Simulation summary

DD-PBE0 on HSE06 geometries predicts that a Sc_Si-Al_Si pair in 4H-CSi (4H polytype, charge -1, spin 1/2, on the hexagonal site of Si and the quasi-cubic site of Si, about Cs symmetry, nucleus: Sc with 4 C at 2.09 to 2.17 Å, part of the defect, 2.14 Å from the atom with the most spin) (remark: transition-metal guests' couplings missed their lab check) has an isotropic ⁴⁵Sc hyperfine coupling a of 57.4 MHz and an axial ⁴⁵Sc hyperfine coupling b (A∥ = a + 2b) of 31.9 MHz.